Crystal & Case & Theory & Remark & Result \\
\hline
methyl-functionalized amorphous SiO2 (model of SiOCH) with 2.8 Si-CH3/nm² and 1.4 OH/nm² & reaction O-H* + RuCpEt(CO)2 → O-Ru(C5H5)(CO)2* + C2H6 (RuCpEt(CO)2 = dicarbonyl(cyclopentadienyl)(ethyl)ruthenium) at a full inhibitor layer of bis(dimethylamino)dimethylsilane (bound by SiMe2(NMe2)2 + H* → SiC4H12N* + C2H7N; 0.7 per nm²), cell footprint 1.45 nm² & r2SCAN+rVV10 & an unconfirmed saddle; one patch of a glass that a learned potential made; the slab may have a lower form & TS bond length of the reacting H–C pair 1.22 Å; TS bond length of the reacting Ru–O pair 3.00 Å; TS bond length of the reacting O–H pair 1.58 Å; TS bond length of the reacting Ru–C pair 2.52 Å \\
OH-terminated amorphous HfO2 (6.7 OH nm⁻²) & reaction O-H* + Ru(tmm)(CO)3 → O-Ru(CO)3(tmm·H)* (Ru(tmm)(CO)3 = tricarbonyl(trimethylenemethane)ruthenium) at a full inhibitor layer of (dimethylamino)trimethylsilane (bound by SiMe3(NMe2) + H* → SiC3H9* + C2H7N; 2.5 per nm²), less one molecule per cell,, cell footprint 1.19 nm² & r2SCAN+rVV10 & one patch of a glass that a learned potential made & TS bond length of the reacting H–C pair 1.23 Å; TS bond length of the reacting Ru–O pair 3.10 Å; TS bond length of the reacting O–H pair 1.54 Å; TS bond length of the reacting Ru–C pair 2.55 Å \\
a-Si3N4 with 4.3 NH2/nm² and 4.3 NH/nm² & reaction N-H* + Ru(EtCp)2 → N-Ru(EtCp)* + EtCpH (Ru(EtCp)2 = bis(ethylcyclopentadienyl)ruthenium) at a full inhibitor layer of pivalic acid (bound by tBuCOOH + NH2* → C5H9O2* + NH3; 3.4 per nm²), less one molecule per cell,, cell footprint 1.16 nm² & r2SCAN+rVV10 & one patch of a glass that a learned potential made; the slab has a lower form & TS bond length of the reacting H–C pair 1.30 Å; TS bond length of the reacting Ru–N pair 2.31 Å; TS bond length of the reacting N–H pair 1.38 Å; shortest reacting Ru–C bond distance in the transition-state structure, of 5 2.16 Å; largest of 5 reacting Ru–C interatomic distances at the saddle point 2.87 Å \\